{"compound": "4H-SiC", "space_group": "P63mc", "system": "Y on C's site, 4H polytype, quasi-cubic (k) C site, charge +3, Y relaxed off the site, like an interstitial beside a vacancy", "method": "HSE06 (partly with r²SCAN force constants) + T-matrix", "remark": "not checked against measurements; the defect's scattering is probably a little low; a weak resonance can come from the cell's size; from a small supercell, whose images affect the defect strongly", "phonon frequency at the scattering resonance [THz]": 3.9}
{"compound": "the reactant complex of the gas-phase ligand exchange Al(CH3CH(CH3)O)(CH3)2 + SiH2Cl2 → Al(CH3)2Cl + SiH2ClOCH(CH3)2", "system": "singlet", "method": "ωB97M-V//ωB97X-D3(BJ)", "remark": "not checked against measurements", "enthalpy minus the summed enthalpies of the isolated reactants, all at 298 K [kJ mol⁻¹]": -49.1}
{"compound": "silicon", "system": "Zr interstitial defect (Zr_i), charge +2, spin 1, about C3v symmetry, nucleus: Zr with 10 Si at 2.52 to 2.85 Å, part of the defect and with the most spin", "method": "HSE06", "remark": "not checked against measurements", "C_Q(⁹¹Zr) [MHz]": -11.9, "quadrupole asymmetry parameter": 0.00}
{"compound": "amorphous phase of InGaZnO4 (270 K/ps quench)", "system": "O atom (bonded to 1 In, 1 Ga and 2 Zn at 1.89 to 2.15 Å), quenched, defect-free, sample ID 7", "method": "r²SCAN with semicore states", "remark": "such values missed their lab check; a learned potential made the glass", "¹⁷O NMR quadrupolar coupling parameter C_Q [MHz]": -3.37}
{"compound": "amorphous SiO2 with 4.1 OH per nm²", "system": "reaction OH* + FC6H4NH2 → C6H5FN* + H2O, 1.45 nm² cell, gas at 10 Pa", "method": "transition-state theory on r²SCAN+rVV10", "remark": "this method missed its lab check on sticking probabilities; one patch of a glass that a learned potential made; the slab has a lower form", "Arrhenius E_a of the reaction from the adsorbed state at 250 °C [eV]": 1.57, "log10 of the prefactor of the reaction from the adsorbed state in s⁻¹ at 250 °C": 12.7, "log10 of the forward rate constant from the adsorbed state (s⁻¹) at 250 °C": -2.5, "common logarithm of the rate coefficient for the reverse process (per second) at 250 °C": 3.9, "log10 of the reactive sticking coefficient at 250 °C": -10.7}
{"compound": "gaseous SnF2Cl⁻", "system": "singlet, anion of: chlorodifluorotin", "method": "ωB97X-D3(BJ)", "zero-point energy correction [eV]": 0.109}
{"compound": "SiCH3 adsorbed on Ru(0001)", "method": "optB88-vdW//rev-vdW-DF2", "remark": "the same calculation in rev-vdW-DF2 missed its lab check", "formation energy relative to CH4(g), SiH4(g) and H2(g) [eV]": -1.46}
{"compound": "reaction [Pd(C6H5N3)(H2O)3]²⁺ ⇌ [Pd(C6H4N3)(H2O)3]⁺ + H⁺ in aqueous solution", "system": "ligand, in any protonation state: benzotriazole", "method": "r²SCAN-D4/SMD//B3LYP-D4 with no outer waters and a literature proton hydration energy", "remark": "the same calculation in ωB97M-V/SMD missed its lab check; the method's mean absolute error on like measurements is 4.0 log units", "pKa (25 °C)": -1.1}
{"compound": "Co/Si-terminated CoSi2(110) with adsorbed SiCl3CH2CHCH2", "method": "optB88-vdW//rev-vdW-DF2", "remark": "the same calculation in rev-vdW-DF2 missed its lab check on binding energies", "harmonic Gibbs free energy of adsorption at 10 Pa and 200 °C [eV]": 0.03, "harmonic Gibbs free energy of adsorption at 10 Pa and 300 °C [eV]": 0.34, "harmonic Gibbs free energy of adsorption at 10 Pa and 400 °C [eV]": 0.65}
{"compound": "bare InP(110)", "system": "Cl atom (bonded to Hf, and to In of the surface; one of 2 alike) of intact adsorbed HfCl4, coverage 0.68 per nm²", "method": "r²SCAN ΔSCF on r²SCAN+rVV10 geometries", "remark": "not checked against measurements", "Cl 2p3/2 binding energy minus that of Cl bonded to Hf in gaseous HfCl4 [eV]": -2.26, "initial-state term of ΔE_B(Cl 2p3/2) relative to Cl attached to Hf in HfCl4 gas [eV]": -0.42, "screening term in ΔE_B(Cl 2p3/2) relative to Hf-bound Cl in HfCl4(g) [eV]": -1.84}
{"compound": "wurtzite-type Al0.67Sc0.33N doped with calcium on 2.08% of the cation sites and oxygen on 2.08% of the anion sites", "system": "fully relaxed, single Al31Sc16CaN47O SQS, single domain", "method": "r²SCAN+rVV10", "remark": "this method missed its lab check", "33 component of the piezoelectric strain tensor d [pm/V]": 27.1, "31 component of the piezoelectric strain tensor d [pm/V]": -9.7, "15 component of the piezoelectric strain tensor d [pm/V]": -2.5, "clamped-film piezoelectric coefficient d33,f along c [pm/V]": 13.83}
{"compound": "hydroxylated α-Al2O3(0001), with 15.3 bridging OH per nm², after adsorbing 5.8 HCl per nm²", "system": "1.37 nm² cell", "method": "r²SCAN+rVV10", "N_broken (back bonds, per cell)": 0.0}
{"compound": "gas-phase ion-pair formation e⁻ + Co(CO)2(NO)(NCMe) → Co(CO)2(NCMe)⁺ + NO⁻ + e⁻", "system": "NCMe: acetonitrile", "method": "B2GP-PLYP-D3(BJ)//ωB97X-D3(BJ)", "remark": "not checked against measurements", "reaction threshold energy from thermochemistry at 0 K [eV]": 7.25}
{"compound": "the gas-phase ion-pair formation e⁻ + Sn(OtBu)4 → Sn(OtBu)3⁻ + OtBu⁺ (rearranged) + e⁻", "method": "B2GP-PLYP-D3(BJ)//ωB97X-D3(BJ)", "remark": "not checked against measurements", "reaction threshold energy from thermochemistry at 0 K [eV]": 6.29}
{"compound": "orthorhombic GeAsSe", "space_group": "Pnna", "system": "O interstitial defect (O_i), chemical potentials referenced to the elemental phases", "method": "rev-vdW-DF2 with HSE06 band edges", "remark": "a lower state may be missing; not checked against measurements", "defect formation enthalpy with the Fermi energy at midgap [eV]": -0.99, "thermodynamically stable charge state at E_F = E_VBM + E_g/2 [e]": 0.00}
{"compound": "dissociation of adsorbed OSiO into adsorbed SiO and O on Mo(110)", "method": "RPBE//rev-vdW-DF2", "remark": "not checked against measurements", "ΔE_rxn (species adsorbed separately) [eV]": -0.72}
{"compound": "gas-phase dissociative electron attachment e⁻ + SiMe(NEt2) → Si(NEt2) + CH3⁻", "method": "B2GP-PLYP-D3(BJ)//ωB97X-D3(BJ)", "remark": "not checked against measurements", "reaction threshold energy from thermochemistry at 0 K [eV]": 3.04}
{"compound": "cyclo[CCCH2CHCHCHCHCH]_ads → cyclo[CCCH2CCHCHCHCH]_ads + H_ads at the Al/Ir-terminated IrAl(110) surface", "method": "rev-vdW-DF2", "remark": "not checked against measurements", "ΔE_rxn (species adsorbed separately) [eV]": 0.73}
{"compound": "hydroxylated m-HfO2(-111) with terminal and bridging OH coverages of 2.3 and 2.3 nm⁻²", "system": "surface O atom (bonded to W of the adsorbate; accepting an H bond from O; 1.0 Å above the adsorbate-free surface's top heavy atom) beside the adsorbed product of the step O-H* + WF6 → O-WF5* + HF, coverage = 0.76/nm2", "method": "r²SCAN+rVV10", "remark": "the product may have lower forms", "surface–adsorbate O–W bond length [Å]": 1.70, "H···A distance as acceptor A in O–H···A [Å]": 1.92}
{"compound": "polar orthorhombic (Pca21) ZrO2 with Mg on 3.12% of the cation sites and compensating vacancies on 1.56% of the O sites", "system": "(001) film at -3% biaxial strain, one quasi-random Zr31MgO63 cell, uniform polarization reversal with the polar and spacer layers swapping roles", "method": "HSE06 on r²SCAN+rVV10 geometries", "computed energy band gap (at the transition state) [eV]": 5.3}
{"compound": "gas-phase reaction Ag(dmae) → Ag + dmae", "system": "dmae: 2-dimethylaminoethoxo", "method": "PBE0-D3(BJ)", "remark": "not checked against measurements", "bond-breaking enthalpy at 298 K [kJ mol⁻¹]": 184.6, "ΔS of reaction at T = 298 K and p = 1 bar [J/(mol K)]": 136}
{"compound": "loss of NH2 from gas-phase Co(NH2)2⁺ to form Co(NH2)⁺", "method": "ωB97M-V//ωB97X-D3(BJ)", "remark": "not checked against measurements", "dissociation energy at 0 K [eV]": 2.64}
{"compound": "amorphous In-Ga-Zn oxide (In:Ga:Zn = 3:2:1)", "system": "Zn atom (bonded to 5 O; 3.98 Å from the defect) at interstitial H (charge -1; as H on metal; nearest metals In at 1.7 Å, In at 2.0 Å, Ga at 2.6 Å, Ga at 2.7 Å and Ga at 3.5 Å)", "method": "LAK on r²SCAN geometries", "remark": "such values missed their lab check; a learned potential made the glass; usually not the lowest form at this charge; the sign means little, as η is near 1", "⁶⁷Zn quadrupole coupling constant (C_Q) [MHz]": 28.9}
{"compound": "substitutional Ru on the Ti site in amorphous TiN", "system": "site average", "method": "RPBE on r²SCAN geometries", "remark": "not checked against measurements; a learned potential made the glass; some hops don't start from their lowest state; the electronic state varies in some hops; sites were chosen for an easy hop of the host's atom", "barrier to jump into a neighbouring Ti vacancy [eV]": 1.12}